Calculated properties

PBEsol run on Pt_5/CH3–Si(111) (one CH3 on each top-layer Si atom), putative global minimum, unreacted with the surface (remark: the same calculation in r2SCAN+rVV10 missed its lab check; a larger cell may hold a lower, longer shape; includes a reaction with the surface; rests on an intact structure that is metastable against reacting with the surface; a cluster changed between flat and heaped in this method; the flat form may be barely stable, or a saddle) finished: average adatom–adatom binding energy per atom of the cluster, isolated-adatom reference (positive = attractive) = -0.76 eV, dissociation energy for loss of one atom as an isolated adatom = -0.14 eV
r²SCAN+rVV10 run on Au_5/α-cristobalite SiO2(101) with 4.9 single Si–OH groups per nm², putative global minimum, unreacted with the surface (remark: this method missed its lab check) finished: average adatom–adatom binding energy per atom of the cluster, isolated-adatom reference (positive = attractive) = 1.65 eV, energy per atom above the bulk-metal reference = 1.62 eV, average energy per atom needed to remove all atoms of the cluster from the surface to vacuum as free atoms = 2.20 eV, reaction energy for dissociation into adsorbed fragments of 3 and 2 atoms = 1.65 eV
rev-vdW-DF2 run on clean InP(110) surface with an adsorbed Co_3 cluster, most stable isomer identified, with any surface reaction (remark: the same calculation in r2SCAN+rVV10 missed its lab check; an atom lies within the surface; it reacts with the surface, and a lower structure may well be missing) finished: average adatom–adatom binding energy per atom of the cluster, isolated-adatom reference (positive = attractive) = 1.14 eV, energy per atom above the bulk-metal reference = 0.72 eV, average energy per atom needed to remove all atoms of the cluster from the surface to vacuum as free atoms = 4.45 eV
PBEsol run on clean TaC(100) surface with an adsorbed Au_4 cluster, putative global minimum, unreacted with the surface (remark: the same calculation in r2SCAN+rVV10 missed its lab check; a larger cell may hold a lower, longer shape) finished: average adatom–adatom binding energy per atom of the cluster, isolated-adatom reference (positive = attractive) = 0.32 eV, dissociation energy for loss of one atom as an isolated adatom = 0.55 eV, energy per atom above the bulk-metal reference = 0.59 eV, average energy per atom needed to remove all atoms of the cluster from the surface to vacuum as free atoms = 3.14 eV, reaction energy for dissociation into adsorbed fragments of 2 and 2 atoms = 0.87 eV
PBEsol run on cluster of 6 Ir atoms on Rh(111), putative global minimum, unreacted with the surface (remark: the same calculation in r2SCAN+rVV10 missed its lab check; a larger cell may hold a lower, longer shape) finished: average adatom–adatom binding energy per atom of the cluster, isolated-adatom reference (positive = attractive) = 1.32 eV, dissociation energy for loss of one atom as an isolated adatom = 2.10 eV, energy per atom above the bulk-metal reference = 1.20 eV, average energy per atom needed to remove all atoms of the cluster from the surface to vacuum as free atoms = 7.18 eV, reaction energy for dissociation into adsorbed fragments of 4 and 2 atoms = 2.80 eV, reaction energy for dissociation into adsorbed fragments of 3 and 3 atoms = 2.80 eV
PBEsol run on Sb_4/h-BN monolayer, putative global minimum, unreacted with the surface (remark: the same calculation in r2SCAN+rVV10 missed its lab check) finished: average adatom–adatom binding energy per atom of the cluster, isolated-adatom reference (positive = attractive) = 2.61 eV, dissociation energy for loss of one atom as an isolated adatom = 4.30 eV, average energy per atom needed to remove all atoms of the cluster from the surface to vacuum as free atoms = 2.65 eV, reaction energy for dissociation into adsorbed fragments of 2 and 2 atoms = 3.42 eV
PBEsol run on Ir_5 cluster on monolayer MoTe2, putative global minimum, unreacted with the surface (remark: the same calculation in r2SCAN+rVV10 missed its lab check) finished: average adatom–adatom binding energy per atom of the cluster, isolated-adatom reference (positive = attractive) = 1.31 eV, energy per atom above the bulk-metal reference = 2.81 eV, average energy per atom needed to remove all atoms of the cluster from the surface to vacuum as free atoms = 5.57 eV
HSE06+D3(BJ)//r²SCAN+rVV10 run on Ir_6 cluster on monolayer WSe2, putative global minimum, unreacted with the surface (remark: the same calculation in r2SCAN+rVV10 missed its lab check) finished: average adatom–adatom binding energy per atom of the cluster, isolated-adatom reference (positive = attractive) = 1.72 eV, average energy per atom needed to remove all atoms of the cluster from the surface to vacuum as free atoms = 4.27 eV
r²SCAN+rVV10 run on cluster of 5 Ti atoms on Ru(0001), putative global minimum, unreacted with the surface (remark: this method missed its lab check; the program warned about an electronic state) finished: average adatom–adatom binding energy per atom of the cluster, isolated-adatom reference (positive = attractive) = -0.16 eV, dissociation energy for loss of one atom as an isolated adatom = -0.33 eV, energy per atom above the bulk-metal reference = -0.84 eV, average energy per atom needed to remove all atoms of the cluster from the surface to vacuum as free atoms = 5.71 eV, reaction energy for dissociation into adsorbed fragments of 3 and 2 atoms = -0.53 eV
PBEsol run on a 4-atom Au cluster on TiN(111), with a full layer of O in the places of the next N, lowest form found, unreacted with the surface (remark: the same calculation in r2SCAN+rVV10 missed its lab check; rests on an intact structure that is metastable against reacting with the surface; an idealized termination) finished: average adatom–adatom binding energy per atom of the cluster, isolated-adatom reference (positive = attractive) = 1.54 eV, dissociation energy for loss of one atom as an isolated adatom = 1.68 eV, energy per atom above the bulk-metal reference = 1.66 eV, average energy per atom needed to remove all atoms of the cluster from the surface to vacuum as free atoms = 2.08 eV, reaction energy for dissociation into adsorbed fragments of 2 and 2 atoms = 1.44 eV
HSE06+D3(BJ)//r²SCAN+rVV10 run on Rh_6 on clean α-Al2O3(0001), putative global minimum, unreacted with the surface (remark: the same calculation in r2SCAN+rVV10 missed its lab check; the program warned about an electronic state; the flat form isn't level) finished: average adatom–adatom binding energy per atom of the cluster, isolated-adatom reference (positive = attractive) = 1.30 eV, average energy per atom needed to remove all atoms of the cluster from the surface to vacuum as free atoms = 3.21 eV, reaction energy for dissociation into adsorbed fragments of 4 and 2 atoms = 2.42 eV
RPBE run on cluster of 4 Ta atoms on Cu(111), putative global minimum, unreacted with the surface (remark: the same calculation in r2SCAN+rVV10 missed its lab check) finished: average adatom–adatom binding energy per atom of the cluster, isolated-adatom reference (positive = attractive) = 2.12 eV, energy per atom above the bulk-metal reference = 2.02 eV, average energy per atom needed to remove all atoms of the cluster from the surface to vacuum as free atoms = 5.45 eV, reaction energy for dissociation into adsorbed fragments of 2 and 2 atoms = 3.63 eV